crystal	symmetry	system	theory	remark	result
hexagonal Nb1 O8 Ti3	P6<sub>3</sub>mc, No. 186	-	GFN1-xTB (tight binding)	-	DOS within ~0.4 eV of E<sub>F</sub> 0.405 states/eV per atom; ΔE relative to C2/m 136.7 meV per atom
tetragonal Au2 Cd1 S4 Si1	I-42m, No. 121	under 4 GPa pressure	GGA-PBEsol	-	V/N 20.3 A^3/atom
WMo3Te8	P-6m2	+1% uniaxial strain along [1-100]	HSE06@PBE	-	calculated lowest direct band-gap energy E<sub>dir</sub> 1.331 eV
S2 Sb2 Sn1 Te2	-	ultrathin sheet, isotropic in-plane strain of -1%	GGA-PBEsol	doubtful	electron affinity χ 4.02 eV